Ba2Rh2In (Immm) / r2SCAN meta-GGA / wavelength (dip in reflectance): 570 nm / reflectance (dip in reflectance): 48 %
Ta2Nb (P-3m1) / r2SCAN meta-GGA / wavelength (dip in reflectance): 500 nm / reflectance (dip in reflectance): 43 %
HfVSi (Pnma) / r2SCAN meta-GGA / wavelength (dip in reflectance): 440 nm / reflectance (dip in reflectance): 46 %
Ti4SiAsN2 (P-6m2) / r2SCAN meta-GGA / wavelength (dip in reflectance): 720 nm / reflectance (dip in reflectance): 53 %
Ca2Ag6Al3 (R-3c) / r2SCAN meta-GGA / wavelength (dip in reflectance): 440 nm / reflectance (dip in reflectance): 52 %
MgAg6Zn5 (Cmmm) / r2SCAN meta-GGA / wavelength (dip in reflectance): 530 nm / reflectance (dip in reflectance): 55 %
Ni2ZnIn2 (Immm) / r2SCAN meta-GGA / wavelength (dip in reflectance): 460 nm / reflectance (dip in reflectance): 46 %
ordered Zr0.5Ti0.5Se2 (P2/m) / r2SCAN+rVV10 / wavelength (dip in reflectance): 430 nm / reflectance (dip in reflectance): 25 %
HgSnAs2 (I-42d) / r2SCAN+rVV10 / wavelength (dip in reflectance): 550 nm / reflectance (dip in reflectance): 36 %
SrAg5Sn2 (Immm) / r2SCAN meta-GGA / wavelength (dip in reflectance): 400 nm / reflectance (dip in reflectance): 43 %
Pd2MnAl (P4/mmm) / r2SCAN meta-GGA / wavelength (dip in reflectance): 600 nm / reflectance (dip in reflectance): 46 %
ZrSiP2 (Pm) / r2SCAN meta-GGA / wavelength (dip in reflectance): 620 nm / reflectance (dip in reflectance): 45 %
LaPd (Cmcm) / r2SCAN meta-GGA / wavelength (dip in reflectance): 460 nm / reflectance (dip in reflectance): 38 %
Sc5HfCu6 (Cmmm) / r2SCAN meta-GGA / wavelength (dip in reflectance): 460 nm / reflectance (dip in reflectance): 30 %
Mg2Ag9Zn (P4/mmm) / r2SCAN meta-GGA / wavelength (dip in reflectance): 440 nm / reflectance (dip in reflectance): 49 %
CaMgAgSn2 (I-4m2) / r2SCAN meta-GGA / wavelength (dip in reflectance): 450 nm / reflectance (dip in reflectance): 43 %
LuPdIn (P-62m) / r2SCAN meta-GGA / wavelength (dip in reflectance): 550 nm / reflectance (dip in reflectance): 49 %
LaPd2SnSb (P4/nmm) / r2SCAN meta-GGA / wavelength (dip in reflectance): 460 nm / reflectance (dip in reflectance): 37 %
HfRh3Ga2 (P-3m1) / r2SCAN meta-GGA / wavelength (dip in reflectance): 470 nm / reflectance (dip in reflectance): 39 %
Ca3Ni2Cu2As4 (P-3m1) / r2SCAN meta-GGA / wavelength (dip in reflectance): 570 nm / reflectance (dip in reflectance): 28 %
ScMgCu4Zn2 (P4/mmm) / r2SCAN meta-GGA / wavelength (dip in reflectance): 410 nm / reflectance (dip in reflectance): 44 %
Mg2CuAg5 (Pbam) / r2SCAN meta-GGA / wavelength (dip in reflectance): 480 nm / reflectance (dip in reflectance): 48 %
ordered Sr0.75Ca0.25Al2 (R3m) / r2SCAN meta-GGA / wavelength (dip in reflectance): 520 nm / reflectance (dip in reflectance): 51 %
Hf9InSn2 (P4/mmm) / r2SCAN meta-GGA / wavelength (dip in reflectance): 390 nm / reflectance (dip in reflectance): 48 %